CaGe2O5 (P-1) (-2.25% biaxial strain in the (001) plane) was studied in HSE, where its distance from O to its farthest first-shell neighbor equals 1.950 Å and its strain along the (001) plane normal equals 1.415 %.
O4Sn3 (P21/c, No. 14) (under uniaxial strain of -1.5% in the [001] direction) was studied in r²SCAN+rVV10, where its distance from O to its farthest first-shell neighbor equals 2.112 Å and its average transverse strain equals 0.661 %.
C6H11Cl3O2 (P21/c, No. 14) (under an applied pressure of 4 GPa) was studied in HSE06+D3, where its distance from O to its farthest first-shell neighbor equals 0.995 Å and its volume change equals -17.07 %.
Magnéli phase O17Ti9 was studied in r²SCAN, where its distance from O to its farthest first-shell neighbor equals 2.169 Å.